Calculated properties

With r2SCAN+rVV10, we obtain for one He atom in carbon-bridged OSG (SiCOH) with bridging CH2:O = 1:3 (model Si32C16O48H32) (diffusion-path bottleneck for a single cell, surrounding ring of 7 Si, 1 C and 6 O, nearest atom of the undisturbed glass 2.03 Å from the centre, closest gas–glass pair He–O at 2.25 Å, evaluated at the transition state) (remark: the glass is a bond-switching model) a net Bader charge of the helium atom of -0.02 e, a maximum host-atom displacement of 0.25 angstrom and an energy cost of deforming the glass of 0.10 eV.
Calculations on one He atom in amorphous SiN:H network in which H makes up 20% of the atoms (Si44N62H26 cell) (saddle point at one simulation cell's bottleneck, Si8N8 ring, centered 1.79 Å from the closest atom of the pristine glass, closest contact He···H = 1.99 Å) with r2SCAN+rVV10 (remark: the glass is a bond-switching model) yield a net Bader charge of the helium atom of -0.04 e, a maximum host-atom displacement of 0.34 angstrom and an energy cost of deforming the glass of 0.14 eV.